Relaxed structures from a DFT study of the reaction Ru(MeCp)2* + H* → Ru(MeCp)* + MeCpH* on Ru(0001) precovered with 10.1 H per nm²

They can include metastable forms and reference structures, such as a clean host or a free molecule. Learned potentials proposed many of the starting structures, and made any amorphous part.

A slab (H16Ru100), relaxed in rev-vdW-DF2 with the first 50 atoms held:
116
Lattice="13.5531 0 0 -6.7765 11.7373 0 0 0 27.5" pbc="T T F"
Ru 0 1.565 6
Ru 2.711 1.565 6
Ru 5.421 1.565 6
Ru 8.132 1.565 6
Ru 10.842 1.565 6
Ru -1.355 3.912 6
Ru 1.355 3.912 6
Ru 4.066 3.912 6
Ru 6.777 3.912 6
Ru 9.487 3.912 6
Ru -2.711 6.26 6
Ru 0 6.26 6
Ru 2.711 6.26 6
Ru 5.421 6.26 6
Ru 8.132 6.26 6
Ru -4.066 8.607 6
Ru -1.355 8.607 6
Ru 1.355 8.607 6
Ru 4.066 8.607 6
Ru 6.776 8.607 6
Ru -5.421 10.955 6
Ru -2.711 10.955 6
Ru 0 10.955 6
Ru 2.711 10.955 6
Ru 5.421 10.955 6
Ru 1.355 0.782 8.138
Ru 4.066 0.782 8.138
Ru 6.777 0.782 8.138
Ru 9.487 0.782 8.138
Ru 12.198 0.782 8.138
Ru 0 3.13 8.138
Ru 2.711 3.13 8.138
Ru 5.421 3.13 8.138
Ru 8.132 3.13 8.138
Ru 10.843 3.13 8.138
Ru -1.355 5.477 8.138
Ru 1.355 5.477 8.138
Ru 4.066 5.477 8.138
Ru 6.777 5.477 8.138
Ru 9.487 5.477 8.138
Ru -2.711 7.825 8.138
Ru 0 7.825 8.138
Ru 2.711 7.825 8.138
Ru 5.421 7.825 8.138
Ru 8.132 7.825 8.138
Ru -4.066 10.172 8.138
Ru -1.355 10.172 8.138
Ru 1.355 10.172 8.138
Ru 4.066 10.172 8.138
Ru 6.777 10.172 8.138
Ru 0.007 1.566 10.261
Ru 2.706 1.569 10.262
Ru 5.418 1.566 10.266
Ru 8.134 1.564 10.258
Ru 10.848 1.562 10.261
Ru -1.351 3.909 10.258
Ru 1.358 3.906 10.262
Ru 4.066 3.907 10.258
Ru 6.778 3.912 10.259
Ru 9.489 3.909 10.271
Ru -2.708 6.258 10.27
Ru 0.006 6.258 10.261
Ru 2.712 6.256 10.271
Ru 5.419 6.261 10.264
Ru 8.134 6.26 10.272
Ru -4.065 8.607 10.27
Ru -1.355 8.606 10.267
Ru 1.358 8.607 10.264
Ru 4.067 8.605 10.265
Ru 6.776 8.606 10.267
Ru -5.421 10.956 10.257
Ru -2.709 10.958 10.262
Ru 0.001 10.957 10.267
Ru 2.711 10.953 10.259
Ru 5.419 10.957 10.263
Ru 1.355 0.787 12.322
Ru 4.047 0.81 12.342
Ru 12.234 0.8 12.345
Ru 0.007 3.125 12.323
Ru 2.714 3.133 12.324
Ru 5.419 3.138 12.323
Ru 1.359 5.438 12.345
Ru 4.069 5.437 12.345
Ru 6.758 0.816 12.368
Ru 9.487 0.802 12.39
Ru 8.096 3.128 12.365
Ru 10.878 3.127 12.364
Ru -1.332 5.446 12.363
Ru 6.757 5.449 12.362
Ru 9.492 5.474 12.393
Ru -2.716 7.823 12.393
Ru 0 7.803 12.391
Ru 2.712 7.8 12.396
Ru 5.426 7.799 12.391
Ru 8.137 7.825 12.392
Ru -4.079 10.204 12.361
Ru -1.371 10.183 12.392
Ru 1.354 10.172 12.388
Ru 4.086 10.183 12.389
Ru 6.79 10.202 12.361
H 5.396 0.042 13.419
H 8.131 0.025 13.413
H 10.86 0.02 13.412
H 9.487 2.33 13.414
H -2.665 4.663 13.432
H 8.091 4.665 13.43
H -1.335 7.027 13.422
H 1.355 7.014 13.425
H 4.06 7.013 13.425
H 6.76 7.028 13.427
H 9.486 7.041 13.442
H -5.425 9.45 13.428
H -2.715 9.42 13.423
H -0.002 9.393 13.417
H 2.715 9.392 13.414
H 5.424 9.412 13.413
